Calculated properties

Compound & System & Method & Remark & Result \\
\hline
the aqueous equilibrium [TaO(OH)3(H2O)2] + C3H6O3 ⇌ [Ta(C3H4O3)(OH)3(H2O)] + 2 H2O & ligand, in any protonation state: L-lactate & ωB97M-V/C-PCM//B3LYP-D4 with no outer waters & not checked against measurements, and ωB97M-V/SMD's mean absolute error on binding constants is 8.1 log units & logarithmic equilibrium constant log K at 25 °C 10.9 \\
W(110) (clean surface) & reaction SiH2(NEt2)2 → SiH(NEt2)2* + H* (SiH2(NEt2)2 = bis(diethylamino)silane), lateral cell area: 1.13 nm² & optB88-vdW//r2SCAN+rVV10 & r2SCAN+rVV10 missed its lab check on barriers & ΔE$_{TS}$ (vs. separated reactants) -3.29 eV \\